First-principles data

Within r²SCAN+rVV10, a slab model of the orthorhombic Pca21 Hf0.5Zr0.5O2 (111) surface (free-standing, 2 cation layers) (polar along c, Hf and Zr ordered in alternate layers, after adsorption of 4 H2O on each face of the 45 Å² cell) (remark: not checked against measurements; some molecules are loosely bound and turn easily; sensitive to the arrangement of H; the k-mesh can miss a band edge) is found to have an electron affinity E_vac − E_C (bulk E_C, surface with positive bound polarization charge) of 1.17 eV and an EA (bulk band edge, negative polar face) of 1.48 eV.

Within r²SCAN+rVV10, a free-standing ZrO2 slab (parent phase: tetragonal P42/nmc, orientation: (001), cation layers: 6) (indexed with a = 3.6 Å, b = 3.6 Å, c = 5.2 Å, coverage of 2 NH3 per 26 Å² on each surface) (remark: not checked against measurements; the lowest empty level may be a vacuum state; it may have no barrier to the lower form; sensitive to the arrangement of H; only metastable; the k-mesh can miss a band edge) is found to have a mean of the top- and bottom-surface EAs of 0.48 eV and a calculated electronic band gap (counting any surface states) of 3.98 eV.

a slab model of the orthorhombic Pca21 HfO2 (101) surface (free-standing, 8 cation layers) (polar axis c, in-plane lattice relaxed, with areas as cut, with 1 × (OH⁻ added on the positive face and H⁺ added on the negative face) per 36 Å² cell) was studied in HSE06 on r²SCAN+rVV10 geometries (remark: not checked against measurements; sensitive to the arrangement of H; the k-mesh can miss a band edge), where its electron affinity E_vac − E_C (bulk E_C, surface with positive bound polarization charge) equals 0.95 eV and its EA (bulk band edge, negative polar face) equals 0.87 eV.

free-standing SnO2 in the rutile structure (P42/mnm, (001) slab, thickness = 3 cation layers) (unpassivated) was studied in r²SCAN+rVV10 (remark: not checked against measurements; the k-mesh can miss a band edge), where its bulk-referenced electron affinity (average of the two surfaces) equals 5.14 eV.